| Compound | Symmetry | Case | Functional | Result |
|---|---|---|---|---|
| Ag2InSn | P3m1 | -2% biaxial strain in the (0001) plane | DFT-PBEsol | volume 20.5 Å³/atom |
| tetragonal RuHfPb2O6 | I4/m, no. 87 | - | DFT-PBEsol | density 10.20 g/cm³; mean distance to the nearest neighbour 2.117 Å; lattice constant a 5.644 Å; lattice constant c 8.071 Å; mean distance from the Ru site to its 6 nearest neighbours 1.975 Å |